Computed values

When Ga2PN in C2/m, no. 12 is calculated with PET-OMAD-S (machine-learned potential), the ΔE_mix vs. R-3m GaP and R-3m GaN is -32.94 meV/atom.